Task: estimate the PBEsol result for a neutral aluminum-site vacancy (VAl) in Pd5Al2 (P-1) (supercell size: 28 atoms).
Answer: density of states within about 0.4 eV of the Fermi energy 0.451 states/eV per atom

Task: estimate the r2SCAN result for Mn substituting for Ta (site 3 of 4) in Ta4V2C3 (P3m1) (1 in 16).
Answer: unit cell dimension a 3.038 angstrom, cell parameter along the c axis 14.34 angstrom, doped-site bond distance d_avg, averaged over the 3 nearest neighbours 2.098 angstrom and relative change in mean atomic volume -1.009 %

Task: estimate the r2SCAN result for the (100) face of V7Co (I4/mmm) (4.1 Å thick layer).
Answer: density of states within about 0.2 eV of the Fermi energy 1.581 states/eV per atom

Task: estimate the r2SCAN result for the (100) surface of LaCoAl (Pbcm) (11.1 Å film).
Answer: average distance from each atom to its closest neighbor 2.544 angstrom, extent of the slab's atomic coordinates along the surface normal 9.564 angstrom and minimum distance between any two atoms 2.471 angstrom

Task: estimate the rVV10 result for neutral antisite molybdenum on the tellurium sublattice (MoTe) in ordered MoS1.5Te0.5 (Pmc21) (vs. pure elements, 24 atoms/cell).
Answer: defect formation energy 3.71 eV

Q: What does rVV10 give for a sheet of NbS2 (R3m) (2 layers)?
A: The density of states within about 0.2 eV of the Fermi energy is 0.660 states/eV per atom.

Q: What does HSE06 give for the (11-20) face of In5NP4 (R3m) (4.0 Å thick layer)?
A: The EA is 3.47 eV.

Q: What does MS-B86bl give for a neutral silver-site vacancy (VAg) in NbAgIn2 (P4/mmm) (vs. pure elements, 32 atoms/cell) (remark: doubtful: it includes the strain energy of another functional's geometry)?
A: The defect formation energy is 0.89 eV.

Task: estimate the HSE06 result for the (110) face of VMo4Ir5 (P4/mmm) (5.8 Å thick layer).
Answer: calculated band gap 0.00 eV

Task: estimate the PBEsol result for CoPt5 (P4/mmm).
Answer: elastic stiffness constant C13 218.8 GPa, elastic stiffness constant C33 353.5 GPa, elastic stiffness constant C44 86.63 GPa, maximum local spin moment 1.974 Bohr magnetons, Poisson's ratio ν_H in the Hill approximation 0.358 and speed of sound (longitudinal, polycrystalline) 4.419 km s⁻¹

Task: estimate the HSE06 result for a neutral In vacancy (site 5 of 6) in In6NP3As2 (Pm) (24-atom cell).
Answer: calculated widest DOS gap near the Fermi level E_F 0.355 eV and calculated energy gap between occupied and unoccupied states 0.000 eV

Q: What does HSE06 give for Zr2CrN3 (Immm)?
A: The net spin moment is 0.47 μ_B/atom.